DFT results

Crystal	Symmetry	System	Functional	Remark	Result	experiment
Mg<sub>16</sub>ReSb<sub>7</sub>N<sub>24</sub>	Pm, monoclinic	-	r2SCANh	-	calculated band gap including spin-orbit coupling 0.73 eV; calculated density 4.58 g cm⁻³; energy relative to competing phases 38 meV atom⁻¹	-
RhHf7V7W5O48	P1	-	DFT-HSE06	-	calculated smallest direct band-gap energy E<sub>g</sub>,dir 3.54 eV	-
VCo<sub>2</sub>Zn	Fm-3m, cubic	-	DFT-r2SCAN	-	G 108 GPa; elastic modulus (E) 271 GPa	-
ZrMnGe	P-62m, hexagonal	-	DFT-r2SCAN	-	average volume per atom 17.2 Å^3/atom	-
NaBiS2	Fdd2	-	DFT-r2SCAN	-	average volume per atom 24.1 Å^3/atom	-
dicalcium manganate	Pbam, orthorhombic	-	DFT-HSE06	-	calculated smallest direct band-gap energy E<sub>g</sub>,dir 3.49 eV; calculated density 4.04 g cm⁻³; energy relative to competing phases 53 meV atom⁻¹	Ca2MnO4 (K2NiF4 type, I4/mmm): density = 4.067 g/cm³ (powder, 298 K, from measured lattice constants, X-ray density)
Na<sub>2</sub>P	P-6m2, hexagonal	-	DFT-r2SCAN	-	calculated density 1.79 g cm⁻³; energy relative to competing phases 62 meV atom⁻¹; atomization energy per atom 2.27 eV/atom; total DOS at the Fermi energy 0.16 per eV per atom	-
KMo<sub>4</sub>S<sub>8</sub>	P-1, triclinic	-	DFT-r2SCAN	-	calculated density 3.77 g cm⁻³; energy relative to competing phases 50 meV atom⁻¹; atomization energy per atom 4.60 eV/atom; total DOS at the Fermi energy 0.15 per eV per atom	-
CaAg<sub>6</sub>O<sub>8</sub>	Fm-3m, cubic	-	DFT-r2SCAN	-	average volume per atom 16.2 Å^3/atom	-
Zn<sub>2</sub>AsCl	P4<sub>1</sub>2<sub>1</sub>2, tetragonal	-	r2SCAN+rVV10	-	average volume per atom 24.9 Å^3/atom	-
Zr<sub>3</sub>Zn<sub>17</sub>	Im-3, cubic	-	DFT-r2SCAN	-	average volume per atom 15.8 Å^3/atom	-
SnGe<sub>2</sub>	P-3m1, trigonal	-	DFT-r2SCAN	-	average volume per atom 26.9 Å^3/atom	-
AlSi<sub>6</sub>	P-3m1, trigonal	-	a learned potential, on slabs that it relaxed and DFT didn't	-	Wulff-averaged surface energy from slabs optimized by a machine learning interatomic potential without DFT relaxation 1.17 J/m2; relative area of the predominant {hkl} family on the equilibrium crystal shape (ECS), from MLIP-optimized slabs without DFT reoptimization 37 %; flatness of the Wulff construction from slabs optimized with a machine-learned interatomic potential and not with DFT 1.5; elongation of the Wulff polyhedron based on surface slabs relaxed by a machine-learned force field instead of DFT 1; sphericity Ψ of the Wulff construction from slabs optimized with a machine-learned interatomic potential and not with DFT 0.90	-
Tm3YS6	R3	-	DFT-r2SCAN	4f moments left out	total magnetic moment per atom 0.00 μB/atom	-
Hg<sub>8</sub>Cd<sub>7</sub>PdO<sub>16</sub>	P2<sub>1</sub>/c, monoclinic	-	DFT-HSE06	-	calculated bandgap 1.56 eV	-
Sr<sub>5</sub>NiCu<sub>4</sub>	Cmcm, orthorhombic	-	DFT-r2SCAN	-	total magnetic moment per atom 0.00 μB/atom	-
CuScTi<sub>11</sub>O<sub>24</sub>	P2<sub>1</sub>/m, monoclinic	-	r2SCAN+U	-	E<sub>form</sub> -3.20 eV/atom	-
B<sub>4</sub>AsP<sub>3</sub>	P3m1, trigonal	-	r2SCAN+rVV10	-	E<sub>form</sub> -0.37 eV/atom	-
LuPaO<sub>4</sub>	C2/m, monoclinic	-	DFT-r2SCAN	-	calculated density 10.34 g cm⁻³; energy relative to competing phases 6 meV atom⁻¹; atomization energy per atom 7.65 eV/atom	-
CaZnPbAs<sub>2</sub>	R3m, rhombohedral	-	rev-vdW-DF2	-	E<sub>form</sub> -0.56 eV/atom	-
CuTi4Te8	P3m1	(0001) surface, slab: large	BEEF-vdW, on RPBE's structures	relaxed again to a c axis 11% longer than its try's	BEEF-vdW chlorine adsorption energy E<sub>ads</sub> 0.01 eV	-
YIr	Cmcm	(010) surface	DFT-r2SCAN	-	E<sub>surf</sub> 1.19 J/m2	-
Ca<sub>4</sub>CdO<sub>5</sub>	R-3m, rhombohedral	-	r2SCAN+rVV10	-	average volume per atom 13.5 Å^3/atom	-
Zn<sub>3</sub>W<sub>3</sub>O<sub>8</sub>	R-3m, rhombohedral	-	the study of doping limits (r2SCAN, against HSE06's band edges)	-	p-type dopability limit above the valence band edge 0.59 eV; n-type doping limit below the conduction band minimum 0.97 eV	-